{"compound": "NiPtCoSi3", "space_group": "Pmm2", "system": "uniaxial strain ε = -2.4% along [100]", "method": "r2SCAN meta-GGA", "a-axis length [Å]": 3.639, "unit-cell parameter b [Å]": 3.818, "cell parameter along the c axis [Å]": 5.826, "crystal density [g/cm³]": 8.144, "average distance from each atom to its closest neighbor [Å]": 2.318, "d_min(Si–first shell) [Å]": 2.236}
{"compound": "Pb2IrCa", "space_group": "Cmcm", "system": "biaxially strained by -2% in the (001) plane", "method": "r2SCAN meta-GGA", "a-axis length [Å]": 4.296, "unit-cell parameter b [Å]": 10.84, "cell parameter along the c axis [Å]": 8.232, "crystal density [g/cm³]": 11.21, "average distance from each atom to its closest neighbor [Å]": 2.896, "d_min(Ir–first shell) [Å]": 2.832}